Simulation summary

* Fe3PbSn2 [P6/mmm, hexagonal]: LDA (VWN) (remark: not the ground state) density of states within about 0.2 eV of the Fermi level 0.989 states/eV per atom, spin polarisation near the Fermi level -25.50 %, largest spin moment on one atom 1.783 μB
* TiMoPt6 [P4/mmm]: LDA density of states within about 0.2 eV of the Fermi level 1.275 states/eV per atom, largest spin moment on one atom 0.001 μB
* AlB2-type HfB2, ε = +3% along [11-20], all other strain components zero: PET-OMAD-S (machine-learned potential) lowest optical phonon at the zone centre (negative if imaginary) 386.9 cm⁻¹
* ordered Zn0.5Cd1.5As2O7 [C2, monoclinic]: GGA-PBEsol mean electronic relative permittivity 3.900, long-wavelength refractive index (mean over directions) 1.975